{"formula": "HfPt₁₂In₃", "sg": "#123", "xc": "r2SCAN", "imaginary dielectric function ε2 (interband only) at 0.5 eV": 47, "imaginary dielectric function ε2 (interband only) at 0.75 eV": 37, "imaginary dielectric function ε2 (interband only) at 1 eV": 29, "imaginary dielectric function ε2 (interband only) at 1.25 eV": 24, "imaginary dielectric function ε2 (interband only) at 1.5 eV": 29, "imaginary dielectric function ε2 (interband only) at 2 eV": 38}
{"formula": "Ni₃AlGe", "sg": "#2", "xc": "r2SCAN", "R(450 nm) [%]": 43, "R(550 nm) [%]": 49, "R(633 nm) [%]": 54, "R(650 nm) [%]": 55}
{"formula": "NdCo₂Ge₂", "sg": "#139", "xc": "r2SCAN", "R(450 nm) [%]": 40, "R(550 nm) [%]": 44, "R(633 nm) [%]": 44, "R(650 nm) [%]": 45}
{"formula": "BaCo(SeO3)2", "sg": "Pnma", "xc": "HSE06", "calculated energy gap [eV]": 4.44}
{"formula": "MnZn₂Al", "sg": "#123", "xc": "r2SCAN", "imaginary dielectric function ε2 (interband only) at 3 eV": 10, "imaginary dielectric function ε2 (interband only) at 5 eV": 12}
{"formula": "C₂₄H₃₆F₃NO₂", "sg": "#1", "xc": "r2SCAN+rVV10 shifted to the HSE06 gap", "RI (long-wavelength limit)": 1.61, "high-frequency dielectric constant": 2.59, "n at 589 nm": 1.63, "long-wavelength birefringence": 0.090, "Δn at 589 nm": 0.099, "Abbe value": 49}
{"formula": "V₃Ga₂N", "sg": "#213", "xc": "r2SCAN", "colour parameter L*": 76, "a* coordinate in CIELAB color space": 0.00, "CIELAB b* (+ yellow, − blue)": 6, "C* value in CIELAB color space": 6}
{"formula": "BaY2PdSe4", "sg": "Cmcm", "xc": "r2SCAN+rVV10", "V/N [Å³ per atom]": 25.7}
{"formula": "C₁₂H₂₄CdCl₆N₄O₂", "sg": "#2", "xc": "r2SCAN+rVV10", "elastic constant C24 [GPa]": 7.6, "elastic constant C25 [GPa]": -1.8, "elastic constant C26 [GPa]": -4.3, "elastic constant C34 [GPa]": 8.7, "elastic constant C35 [GPa]": -0.5, "elastic constant C36 [GPa]": -5.5}
{"formula": "Sr₂Pd₄AgBi₃", "sg": "#115", "xc": "r2SCAN+rVV10", "average Bader volume per Sr atom [Å3]": 20.2, "average Bader volume per Pd atom [Å3]": 23.3, "average Bader volume per Ag atom [Å3]": 22.0, "average Bader volume per Bi atom [Å3]": 28.2}
{"formula": "Ba₂Pt₆ZnB", "sg": "#166", "xc": "r2SCAN", "electric field gradient (EFG) Vzz at barium nuclei [×10²¹ V/m²]": -2.36, "EFG asymmetry (Ba)": 0.00, "magnitude of CQ(Ba) [MHz]": 13.5, "highest nuclear quadrupole resonance frequency of barium [MHz]": 6.74, "electric field gradient (EFG) Vzz at zinc nuclei [×10²¹ V/m²]": -9.60, "EFG asymmetry (Zn)": 0.00}
{"formula": "K₂Nb₃Cl₉", "sg": "#12", "xc": "r2SCAN+rVV10", "average net Bader charge per K atom [e]": 0.87, "average net Bader charge per Nb atom [e]": 1.39, "average net Bader charge per Cl atom [e]": -0.66}